monoclinic Ba2BiTaO6, -4.5% uniaxial strain along [010] | HSE06 | longest center-to-vertex distance in the Ta coordination polyhedron: 2.007 Å | average transverse strain: 1.343 %
beta-TaNO, at 20 GPa | HSE06 | longest center-to-vertex distance in the Ta coordination polyhedron: 2.129 Å | volume change: -5.831 %
Ta2O5 in No. 12, +0.8% uniaxial strain along [001] | HSE06 | longest center-to-vertex distance in the Ta coordination polyhedron: 2.069 Å | average transverse strain: -0.164 %
TaVO5 in Pmc21, +4.5% biaxial strain in the (001) plane | PBEsol | longest center-to-vertex distance in the Ta coordination polyhedron: 2.045 Å | strain along the (001) plane normal: -3.192 %
TaMoAsP in No. 44, -0.75% uniaxial strain along [100] | r2SCAN | longest center-to-vertex distance in the Ta coordination polyhedron: 2.624 Å | average transverse strain: 0.218 %
Ta3B4 in No. 71, +1.2% biaxial strain in the (001) plane | r2SCAN | longest center-to-vertex distance in the Ta coordination polyhedron: 2.524 Å | strain along the (001) plane normal: -0.636 %
LaLu2TaO7 in Cmcm, -0.75% biaxial strain in the (001) plane | r2SCAN | longest center-to-vertex distance in the Ta coordination polyhedron: 2.012 Å | strain along the (001) plane normal: 0.517 %
Ta4Nb7 in P-1, at 6 GPa | r2SCAN | longest center-to-vertex distance in the Ta coordination polyhedron: 2.859 Å | volume change: -3.008 %
Ta3SBr7 in No. 8, -3% uniaxial strain along [010] | r²SCAN+D3(BJ) | longest center-to-vertex distance in the Ta coordination polyhedron: 2.844 Å | average transverse strain: 0.702 %
Ta3Co5 in No. 65, at 16 GPa | r2SCAN | longest center-to-vertex distance in the Ta coordination polyhedron: 2.904 Å | volume change: -5.536 %
TiTa3B4 in No. 25, -2.4% uniaxial strain along [001] | r2SCAN | longest center-to-vertex distance in the Ta coordination polyhedron: 2.518 Å | average transverse strain: 0.453 %
HfTa2C in Cmmm, +2% uniaxial strain along [100] | r2SCAN | longest center-to-vertex distance in the Ta coordination polyhedron: 2.137 Å | average transverse strain: -0.392 %